COH(a) → CO(a) + H(a) on the Si-terminated (10-12) face of TaSi2; rev-vdW-DF2; oxygen-hydrogen distance in the activated complex (bond being broken) 1.29 Å; ν_imag of the transition state (magnitude, slab frozen) 1283 cm⁻¹; total net Bader charge of the adsorbed species in the TS geometry -1.56 e; ZPE difference between transition state and initial state -0.16 eV
the reaction CH3OH* + I* → CH3O* + HI* on Mo(110); rev-vdW-DF2; oxygen-hydrogen distance in the activated complex (bond being broken) 1.95 Å; transition-state H–I distance for the bond being formed 1.72 Å; ν_imag of the transition state (magnitude, slab frozen) 359 cm⁻¹; total net Bader charge of the adsorbed species in the TS geometry -0.67 e; ZPE difference between transition state and initial state -0.18 eV
H transfer from adsorbed Hacac to the Co(0001) surface to form adsorbed acetylacetonate, Hacac: acetylacetone (enol), acac: acetylacetonate; rev-vdW-DF2; oxygen-hydrogen distance in the activated complex (bond being broken) 1.31 Å; ν_imag of the transition state (magnitude, slab frozen) 1256 cm⁻¹; total net Bader charge of the adsorbed species in the TS geometry -0.86 e; ZPE difference between transition state and initial state -0.20 eV
CH3OH(ads) → CH3O(ads) + H(ads) on the Rh(211) surface; rev-vdW-DF2; oxygen-hydrogen distance in the activated complex (bond being broken) 1.38 Å; ν_imag of the transition state (magnitude, slab frozen) 1212 cm⁻¹; total net Bader charge of the adsorbed species in the TS geometry -0.24 e; ZPE difference between transition state and initial state -0.23 eV
H2O(ads) → OH(ads) + H(ads) on Ir(111) at an O precoverage of 9.7 nm⁻², surface cell area 1.03 nm²; rev-vdW-DF2 (remark: the layer rearranges into a higher form than its reference, and a lower one may exist; the search may have missed a lower arrangement of the layer); oxygen-hydrogen distance in the activated complex (bond being broken) 1.57 Å; ν_imag of the transition state (magnitude, slab frozen) 494 cm⁻¹; total net Bader charge of the adsorbed species in the TS geometry -0.18 e; ZPE difference between transition state and initial state -0.17 eV
the reaction CH3CH2OH* + O* → CH3CH2O* + OH* on Ru(0001); rev-vdW-DF2; oxygen-hydrogen distance in the activated complex (bond being broken) 1.28 Å; transition-state H–O distance for the bond being formed 1.17 Å; ν_imag of the transition state (magnitude, slab frozen) 783 cm⁻¹; total net Bader charge of the adsorbed species in the TS geometry -0.91 e; ZPE difference between transition state and initial state -0.15 eV
HCOOH(ads) → HCOO(ads) + H(ads) on the W(110) surface; rev-vdW-DF2; oxygen-hydrogen distance in the activated complex (bond being broken) 1.26 Å; ν_imag of the transition state (magnitude, slab frozen) 1333 cm⁻¹; total net Bader charge of the adsorbed species in the TS geometry -1.21 e; ZPE difference between transition state and initial state -0.19 eV
CHOH(a) → HCO(a) + H(a) on the Si-terminated (10-12) face of NbSi2; rev-vdW-DF2 (remark: the surface itself rearranges); oxygen-hydrogen distance in the activated complex (bond being broken) 1.36 Å; ν_imag of the transition state (magnitude, slab frozen) 1359 cm⁻¹; total net Bader charge of the adsorbed species in the TS geometry -1.38 e; ZPE difference between transition state and initial state -0.19 eV
CH2OH(a) → HCHO(a) + H(a) on the Si-terminated (110) face of Mo3Si; rev-vdW-DF2; oxygen-hydrogen distance in the activated complex (bond being broken) 1.44 Å; ν_imag of the transition state (magnitude, slab frozen) 1270 cm⁻¹; total net Bader charge of the adsorbed species in the TS geometry -1.07 e; ZPE difference between transition state and initial state -0.22 eV
the reaction OH* → H* + O* on Al/Sc-terminated Al3Sc(111); rev-vdW-DF2; oxygen-hydrogen distance in the activated complex (bond being broken) 1.34 Å; ν_imag of the transition state (magnitude, slab frozen) 1410 cm⁻¹; total net Bader charge of the adsorbed species in the TS geometry -1.54 e; ZPE difference between transition state and initial state -0.16 eV
CHOH(a) → HCO(a) + H(a) on the Si-terminated (111) face of NiSi2; rev-vdW-DF2; oxygen-hydrogen distance in the activated complex (bond being broken) 1.26 Å; ν_imag of the transition state (magnitude, slab frozen) 1219 cm⁻¹; total net Bader charge of the adsorbed species in the TS geometry -0.73 e; ZPE difference between transition state and initial state -0.19 eV
Langmuir–Hinshelwood reaction of H2O* with O* giving 2 OH* on Ni/Si-terminated NiSi(111); rev-vdW-DF2; oxygen-hydrogen distance in the activated complex (bond being broken) 1.14 Å; transition-state H–O distance for the bond being formed 1.34 Å; ν_imag of the transition state (magnitude, slab frozen) 367 cm⁻¹; total net Bader charge of the adsorbed species in the TS geometry -1.66 e